1. Lu2Mn2B7C [Pmc21]: r²SCAN enthalpy of formation -0.60 eV atom⁻¹